Simulation summary

MoMn2Ga in P4/mmm
functional: r²SCAN
remark: doubtful
magnetic moment: 1.4 μ_B/atom

RhPtNiGa in F-43m
functional: DFT-LDA
magnetic moment: 0.2 μ_B/atom

MnTeMoO6 in P2_12_12, two-dimensional crystal, 2 layers
functional: HSE
remark: not the ground state
magnetic moment: 0.6 μ_B/atom

MnNi3 in P63/mmc
functional: AM05
magnetic moment: 1.1 μ_B/atom
observed: MnNi3 (Cu3Au(L1_2) type, ordered, Pm-3m): saturation moment per atom 1.1 μB (extrapolated to 0 K, highest reported value)

MnAgCuAl in F-43m
functional: SOGGA
magnetic moment: 0.9 μ_B/atom

Ti2VO6 (010) in Pnnm, 9.9 Å film
functional: GGA-PBEsol
magnetic moment: 0.1 μ_B/atom

Ir4Co5 in I4/mmm
functional: GGA-PBEsol
magnetic moment: 0.6 μ_B/atom

RhCo4Pt3 (010) in C2/m, 6.6 Å film
functional: GAM
magnetic moment: 1.3 μ_B/atom

Fe2PtNi (100) in I4/mmm, 3.6 Å film
functional: PBEsol+SOC
magnetic moment: 1.8 μ_B/atom

Co2Si3 (0001) in P-3m1, 18.5 Å film
functional: GGA-PBEsol
magnetic moment: 0.1 μ_B/atom

Mn3Co3Si2 (11-20) in R3m, 3.9 Å film
functional: GGA-PBEsol
remark: doubtful: the cells may be in different spin or electronic states, so their differences needn't come from the stated change
magnetic moment: 1.6 μ_B/atom

CoTeMoO6 in P2_12_12, two-dimensional crystal, 2 layers
functional: r2SCAN+rVV10
remark: not the ground state
magnetic moment: 0.3 μ_B/atom